Q: What does DFT (LDA) give for trigonal cesium gold sulfide CsAu3S2 (space group P-3m1, #164)?
A: The mh* (harmonic average over directions) is 0.667 m₀.

Task: estimate the DFT-PBEsol result for the cubic iron (001) surface (space group Fm-3m, #225) (3.4 Å thick film).
Answer: work function Φ 4.84 eV
In experiments on Fe (bcc, Im-3m), the work function is 4.68 eV (single crystal, (001) face).

Task: estimate the rev-vdW-DF2 result for the (100) surface of VCo3 (space group I4/mmm) (6.9 Å film) (remark: doubtful).
Answer: DOS near EF (about ±0.2 eV) 1.349 states/eV per atom, near-EF spin polarization -35.22 % and highest spin moment of any atom 1.489 μB

Task: estimate the DFT-PBEsol result for the rhombohedral AlGa3P3As (11-20) surface (space group R3m, #160) (7.8 Å thick film).
Answer: specific surface energy 0.83 J/m^2

Task: estimate the DFT-PBEsol result for monoclinic Li3Tl2KI3Br3 (space group Cm, #8).
Answer: polycrystalline longitudinal sound velocity 2.522 km/s, transverse acoustic velocity vT in polycrystalline form 1.320 km/s and ΘD (elastic) 141.8 K

Q: What does PW91 give for the hexagonal diamond silicon (11-20) surface (space group P63/mmc, #194) (5.7 Å thick hydrogen-passivated film)?
A: The IP is 5.30 eV.

Q: What does DFT-PBEsol give for cubic strontium hafnium titanium oxide Sr2HfTiO6 (space group Fm-3m, #225)?
A: The static k value is 129.8.
Measurements on SrHf0.5Ti0.5O3 (alloy) find a static permittivity of 62.8 (epitaxial film, grown at 750 °C).

Task: estimate the DFT-PBEsol result for the trigonal palladium ditelluride (11-20) surface (space group P-3m1, #164) (6.1 Å thick film).
Answer: work function Φ 4.89 eV

Q: What does PET-OMat-S (machine-learned potential) give for a free-standing 2D crystal of Nb3S3Te2Se (remark: doubtful: the cell and its end members may not have kept one structure)?
A: The mixing enthalpy ΔH_mix with respect to NbSSe and NbSTe in the same 2D structure is 0.586 meV/atom.

Q: What does DFT-PBE give for the (11-20) surface of RuIrCo (space group P3m1) (6.6 Å film)?
A: The work function Φ is 4.51 eV.

Task: estimate the GLLB-SC result for ZrPtS2Se2 (space group Pm).
Answer: mh* (harmonic average over directions) 0.613 m₀

Q: What does DFT-PBE give for Ga2Al2N2AsP (space group P2)?
A: The volume is 16.0 Å³/atom.